First-principles data

amorphous In-Zn mixed oxide with a molar In-to-Zn ratio of 1:5, Zn atom (bonded to 4 O; 3.15 Å from the defect) at interstitial H (charge -1; as a hydroxyl; nearest metals Zn at 2.5 Å, Zn at 2.5 Å, Zn at 2.5 Å, Zn at 2.6 Å and Zn at 3.1 Å) by r2SCAN (remark: not checked against measurements; a learned potential made the glass; it may ionize in a larger cell; metals trap two of the electrons, and in HSE06 such forms are almost never as stable as charge +1; without the cell's charged background, about 0.2 eV higher per unit of positive charge; with the core hole its sign may differ) => initial-state Zn 1s core-level binding energy shift relative to the Zn average in the defect-free film -0.25 eV, initial-state zinc 1s core-electron binding energy minus that of the same atom without the defect 0.03 eV
non-crystalline In–Ga–Zn oxide with [In]:[Ga]:[Zn] = 5:1:3, O atom (bonded to 2 In, 1 Ga and 1 Zn; 3.97 Å from the defect) at an O vacancy holding two H (charge +2; as one H on metal and a hydroxyl; the missing O was bonded to 2 In, 1 Ga and 1 Zn; nearest metals In at 2.2 Å, Zn at 2.2 Å, In at 2.3 Å, Ga at 2.3 Å and In at 3.4 Å) by r2SCAN (remark: such values missed their lab check; a learned potential made the glass) => ¹⁷O QCC (C_Q) 3.34 MHz, asymmetry parameter η of the electric field gradient tensor 0.80
the aqueous conversion of [Ta(C5H8NO4)(OH)4(H2O)] (octahedral, singlet, ligand bound by 1 carboxyl O, protonated at amine N) to [Ta(C5H7NO4)(OH)3] (octahedral, singlet, ligand bound by 1 amine N and 2 carboxyl O), balanced by liquid water; ligand, in any protonation state: L-glutamate by PBE0-D3(BJ)/SMD//B3LYP-D4 with no outer waters (remark: not checked against measurements) => ΔG°(25 °C) -28.4 kJ/mol
gaseous Al(OAc)2, name: bis(acetato)aluminium by binary-encounter-Bethe (BEB) theory on G0W0 levels//ωB97X-D3(BJ) (remark: not checked against measurements) => k_ion (Maxwellian electrons, k_BT = 2 eV) 6e-16 m³/s, k_ion (Maxwellian electrons, k_BT = 3 eV) 3.7e-15 m³/s, k_ion (Maxwellian electrons, k_BT = 5 eV) 2.2e-14 m³/s, k_ion (Maxwellian electrons, k_BT = 10 eV) 1.1e-13 m³/s